Calculated properties

Formula, Case, Method, Remark, "E_rem, lowest value among the sites found, any ligands sourced from the surface [eV]"
initially clean TiN(100) after adsorption of 22.4 O atoms per nm², "removal of one surface atom as Ti(g), 0.71 nm² surface cell", r²SCAN+rVV10, "not checked against measurements; a rebuilt layer, which a real surface needn't reach; an upper bound; the slab may be too thin", 10.06
Al(111) + 7.3 Br/nm² (adsorbed on the bare surface), "removal of one surface atom as AlBr2(g), 0.83 nm² surface cell", r²SCAN+rVV10, "not checked against measurements; a rebuilt layer, which a real surface needn't reach; an upper bound", 2.28
HF-modified α-Al2O3(0001) (15.3 molecules/nm² adsorbed on the bare surface), "removal of one surface atom as AlF3(g), 1.37 nm² surface cell", r²SCAN+rVV10, "not checked against measurements; a rebuilt layer, which a real surface needn't reach; an upper bound", 5.83
Ru(0001) + 5.3 Cl/nm² (adsorbed on the bare surface), "removal of one surface atom as RuCl4(g), 0.76 nm² surface cell", RPBE//r²SCAN+rVV10, not checked against measurements; an upper bound, 7.74
rearranged configuration of the OH-covered amorphous InGaZnO4 surface after exchange of 3.4 OH groups per nm² for Cl, "removal of one surface atom as ZnCl2(g), 1.16 nm² surface cell", RPBE//r²SCAN+rVV10, "not checked against measurements; a rebuilt layer, which a real surface needn't reach; an upper bound; one patch of a glass that a learned potential made", 2.44
"initially bare Cu(100), after adsorbing 15.8 Cl per nm²", "removal of one surface atom as Cu(g), 1.01 nm² cell", rev-vdW-DF2//r²SCAN+rVV10, "not checked against measurements; a rebuilt layer, which a real surface needn't reach; an upper bound", 3.53
initially clean InP(110) with 2.0 adsorbed HCl molecules per nm², "removal of one surface atom as InCl3(g), 1.47 nm² surface cell", HSE06//r²SCAN+rVV10, not checked against measurements; an upper bound, 3.26
"initially bare Si(100), with buckled dimers (p(2×2)), after adsorbing 8.5 Cl per nm²", "removal of one surface atom as SiCl4(g), 1.18 nm² cell", RPBE//r²SCAN+rVV10, "not checked against measurements; a rebuilt layer, which a real surface needn't reach; an upper bound", 0.81
"Si0.5Ge0.5(100), with OH on each dimer's Si and H on its Ge, on alternate sides of the row", "removal of one surface atom as GeH(g), 1.23 nm² cell", r²SCAN+rVV10, not checked against measurements; an upper bound; one random arrangement of the alloy, 5.80
"α-quartz SiO2(0001) with initially 9.7 Q2 silanols (OH groups) per nm², after 4.2 HCl per nm² have adsorbed", "removal of one surface atom as H2O(g), 1.44 nm² surface cell", r²SCAN+rVV10, not checked against measurements; an upper bound, 0.97
"Ge(111) with a full layer of H, one on each top Ge atom", "removal of one surface atom as GeH(g), 1.25 nm² surface cell", HSE06//r²SCAN+rVV10, not checked against measurements; an upper bound, 5.51
"4H-SiC(0001), with one H on each top Si atom, after adsorbing 1.0 HF per nm²", "removal of one surface atom as SiF(g), 0.98 nm² surface cell", HSE06//r²SCAN+rVV10, "not checked against measurements; a rebuilt layer, which a real surface needn't reach; an upper bound; on the hexagonally stacked one of this polytype's two terraces", 9.59